Calculated properties

Q: What does HSE06 give for Pt5Cu6Zn(001) [Immm] (5.7 Å thick film)?
A: The mean density of states in a window of roughly ±0.2 eV centred on E_F is 0.309 states/eV per atom.

Q: What does PBEsol give for Mg5In(10-10) [R32] (4.7 Å thick film)?
A: The mean density of states in a window of roughly ±0.2 eV centred on E_F is 0.592 states/eV per atom.

Q: What does TM give for Co3Ni [Pmmn]?
A: The mean density of states in a window of roughly ±0.2 eV centred on E_F is 0.630 states/eV per atom, the degree of spin polarisation around E_F is -54.00 % and the largest on-site spin moment is 1.727 Bohr magnetons.

Task: estimate the optB88-vdW result for a thin (010)-oriented layer of Sc3Sb2Te (roughly 12 Å in thickness, corresponding to a {110} face of the cubic parent).
Answer: mean density of states in a window of roughly ±0.2 eV centred on E_F 0.676 states/eV per atom

Task: estimate the OFR2 result for L12 TiAl3 [Pm-3m].
Answer: mean density of states in a window of roughly ±0.2 eV centred on E_F 0.575 states/eV per atom and ⟨v_F⟩ 5.212 10⁵ m/s

Task: estimate the r2SCAN result for TiVCrMn [P4mm] (remark: doubtful: the cells may be in different spin or electronic states, so their differences needn't come from the stated change).
Answer: mean density of states in a window of roughly ±0.2 eV centred on E_F 0.953 states/eV per atom

Task: estimate the r2SCAN result for the (110) surface of YCuSi3 [P2/m] (8.4 Å film).
Answer: mean density of states in a window of roughly ±0.2 eV centred on E_F 0.216 states/eV per atom

Task: estimate the r2SCAN result for Ti3C2N [Immm].
Answer: mean density of states in a window of roughly ±0.2 eV centred on E_F 0.249 states/eV per atom

Task: estimate the r2SCAN result for a thin (110)-oriented layer of Hf3SiN (slab thickness of about 10 Å, indexed in the ordered cell, Hf atoms nearest the surface replaced with Ti).
Answer: mean density of states in a window of roughly ±0.2 eV centred on E_F 0.536 states/eV per atom, degree of spin polarisation around E_F 14.01 % and largest on-site spin moment 0.757 Bohr magnetons

Q: What does WC give for RuNi2Cu2(11-20) [R-3m] (7.7 Å thick film)?
A: The mean density of states in a window of roughly ±0.2 eV centred on E_F is 1.211 states/eV per atom.

Q: What does PBEsol give for YFeB(100) [P4/nmm] (7.0 Å thick film)?
A: The mean density of states in a window of roughly ±0.2 eV centred on E_F is 0.944 states/eV per atom, the degree of spin polarisation around E_F is -23.85 % and the largest on-site spin moment is 0.457 Bohr magnetons.

Task: estimate the PBEsol result for UFe2Si2 [I4/mmm].
Answer: mean density of states in a window of roughly ±0.2 eV centred on E_F 0.801 states/eV per atom, degree of spin polarisation around E_F -9.49 % and largest on-site spin moment 0.413 Bohr magnetons

Q: What does r2SCAN give for hcp hafnium(0001) (10.0 Å thick film)?
A: The mean density of states in a window of roughly ±0.2 eV centred on E_F is 1.231 states/eV per atom.

Q: What does r2SCAN give for Mg8In3(100) [C2/m] (9.6 Å thick film) (remark: doubtful)?
A: The mean density of states in a window of roughly ±0.2 eV centred on E_F is 0.529 states/eV per atom.

Task: estimate the HSE06 result for Co2Pt3Cu(101) [P4/mmm] (7.8 Å thick film).
Answer: mean density of states in a window of roughly ±0.2 eV centred on E_F 0.366 states/eV per atom, degree of spin polarisation around E_F -10.66 % and largest on-site spin moment 2.439 Bohr magnetons

Task: estimate the r2SCAN result for Y5TiN6(010) [C2/m] (15.1 Å thick film).
Answer: mean density of states in a window of roughly ±0.2 eV centred on E_F 0.232 states/eV per atom

Task: estimate the HSEsol result for a sheet of NbMoS2Se2 [Cm] (1 layer).
Answer: mean density of states in a window of roughly ±0.2 eV centred on E_F 0.329 states/eV per atom

Task: estimate the HSE06 result for La6In2N(111) [Fm-3m] (11.6 Å thick film).
Answer: mean density of states in a window of roughly ±0.2 eV centred on E_F 0.822 states/eV per atom

Q: What does PBEsol give for a thin (110)-oriented layer of Hf3RuZn2 (roughly 9 Å in thickness, outermost Ru sites occupied by Os)?
A: The mean density of states in a window of roughly ±0.2 eV centred on E_F is 0.695 states/eV per atom.

Q: What does r2SCAN+SOC give for HfZrCN(100) [I-4m2] (4.6 Å thick film) (remark: doubtful)?
A: The mean density of states in a window of roughly ±0.2 eV centred on E_F is 0.343 states/eV per atom.

Q: What does mBEEF give for Sr2GaSbP(100) [P21/m] (20.9 Å thick film)?
A: The mean density of states in a window of roughly ±0.2 eV centred on E_F is 0.402 states/eV per atom.

Q: What does r2SCAN give for the (110) surface of ZrAu2Al [Fm-3m] (4.6 Å film)?
A: The mean density of states in a window of roughly ±0.2 eV centred on E_F is 0.736 states/eV per atom.

Q: What does PBEsol give for the (100) surface of LaRh2P2 [I4/mmm] (8.3 Å film)?
A: The mean density of states in a window of roughly ±0.2 eV centred on E_F is 0.609 states/eV per atom.

Task: estimate the r2SCAN+rVV10 result for Sr2Ni2Sn2N(010) [C2/m] (10.4 Å thick film).
Answer: mean density of states in a window of roughly ±0.2 eV centred on E_F 0.470 states/eV per atom